HISS predicts that neutral carbon at an interstitial site in Y₂PtGa₈ [P4/mmm, No. 123] (supercell of 44 atoms) has an average DOS within approximately ±0.4 eV of the Fermi level of 0.255 states/eV per atom. r2SCAN+rVV10 gives a neutral Mg vacancy (6-fold site) in Mg3Ni4P4 [C2/m] (33-atom cell) an average DOS within approximately ±0.4 eV of the Fermi level of 0.404 states/eV per atom.